Calculated properties

DFT-r2SCAN gives the silicon–hydrogen complex (Si_In–Hᵢ) in bixbyite In₂O₃ [Ia-3, #206] (charge +2, C1 symmetry, local vibrational mode: the 2nd highest of 7, a bend or wag of H across its bond to O) a harmonic isotopic shift on replacing ¹⁶O with ¹⁸O at a site 0.98 Å from the defect's H of -2.0 1/cm.
r2SCAN+rVV10//rev-vdW-DF2 predicts that the CH₃F adsorbate on the Al/Ir-terminated IrAl(110) facet (remark: the same calculation in rev-vdW-DF2 missed its lab check on binding energies) has a ΔG_ads (harmonic approximation, 200 °C, 10 Pa) of 0.69 eV, a ΔG_ads (harmonic approximation, 300 °C, 10 Pa) of 0.90 eV and a ΔG_ads (harmonic approximation, 400 °C, 10 Pa) of 1.10 eV.
ωB97X-D3(BJ) gives the product complex of the gas-phase ligand exchange SiCl4 + Al(C2H5)3 → SiCl3CH2CH3 + Al(C2H5)2Cl (singlet) a Si–Cl separation for the bond that undergoes scission in the reaction of 3.76 angstrom, a Si-Cl Mayer bond order (bond broken by the reaction) of 0.02, an Al–C separation for the bond that undergoes scission in the reaction of 4.47 angstrom, an Al-C Mayer bond order (bond broken by the reaction) of 0.00, a r_Si–C (bond formed during the reaction) of 1.84 angstrom and a Mayer bond order for the silicon–carbon bond established in the course of the reaction of 1.16.
DFT-r2SCAN gives an In atom (with a share of the trapped electrons; neighbours O at 2.01, 2.17 and 2.22 Å; nearest metal In at 2.81 Å; 2.04 Å from the defect) at an O vacancy (charge 0; the missing O was bonded to 3 In and 1 Zn; nearest metals In at 1.5 Å, In at 2.0 Å, In at 2.4 Å, Zn at 2.5 Å and Zn at 3.1 Å) in non-crystalline InGaZnO₄ (remark: such values missed their lab check, which had only other elements; a learned potential made the glass) a ¹¹⁵In C_Q of -389 MHz and a quadrupolar asymmetry of 0.28.